{"formula": "orthorhombic Mn3Co", "sg": "#63", "case": "(010) surface plane", "xc": "r2SCAN meta-GGA", "work function φ [eV]": 4.7}